EAM (force field) predicts that Ni<sub>2</sub>Al (space group Pnma) has a volume of 12.6 Å³/atom.
optB88-vdW gives Ta substituting for Ti (site 3 of 3) in Ti3PtSi4 (space group Pm) (1 in 12) a density of states within about 0.4 eV of the Fermi level of 0.603 states/eV per atom.
PBEsol gives NaLiTe (space group Pnma) a theoretical widest gap near the Fermi level of 2.332 eV and a theoretical gap between filled and empty levels of 2.332 eV.
PET-MAD-S 1.6 (machine-learned potential) predicts that a (100) slab of In<sub>4</sub>SbSe<sub>3</sub> (space group I4/mmm) (8.8 Å film) has a surface energy of 0.31 J/m2.
SG4 gives the (11-20) surface of CdIn4Sb4S (space group R3m) (9.1 Å film) (remark: doubtful: it includes the strain energy of another functional's geometry) a surface energy of 0.34 J/m2.
EAM (force field) gives a (10-10) slab of Co<sub>2</sub>Ag (space group P-3m1) (4.5 Å film) a surface energy of 1.40 J/m2.
HSE06 gives the (11-20) surface of Cs5CuSb2 (space group R-3m) (9.5 Å film) a theoretical band gap of 0.45 eV.
r2SCAN predicts that a (001) slab of indium niobate (space group P2/c) (10.3 Å film) has an electron affinity of 3.85 eV.
optB86b-vdW predicts that NiSiP<sub>2</sub> (space group P-4m2) has a density of states within about 0.4 eV of the Fermi level of 0.413 states/eV per atom.
r2SCAN gives a substitutional carbon impurity at the boron site in Mg<sub>2</sub>Rh<sub>5</sub>AlB<sub>2</sub> (space group P4/mbm) (1 in 8) a density of states within about 0.4 eV of the Fermi level of 0.254 states/eV per atom.
r2SCAN gives Nb<sub>2</sub>Co<sub>5</sub>Ir (space group I4/mmm) a volume of 12.3 Å³/atom.
DD-r2SCANH predicts that K<sub>2</sub>HfH<sub>6</sub> (space group P-62m) has a theoretical widest gap near the Fermi level of 6.174 eV and a theoretical gap between filled and empty levels of 6.174 eV.
HSEsol predicts that the (101) surface of Zr5AlPb2 (space group I4/mcm) (7.4 Å film) (remark: doubtful: it includes the strain energy of another functional's geometry) has a surface energy of 1.75 J/m2.
rVV10 gives a substitutional niobium impurity at the gallium site in hexagonal gallium telluride (1 in 16) (remark: doubtful: a missing or small moment may come from starting with too little spin, or none) a substitution energy of 2.25 eV.
rev-vdW-DF2 predicts that a two-dimensional structure of vanadium(III) oxychloride (space group Pmmn) (2 layers) has a cleavage energy of 0.23 J/m2.
HSEsol gives a (101) slab of RhAu<sub>4</sub> (space group I4/m) (10.2 Å film) a theoretical band gap of 0.00 eV.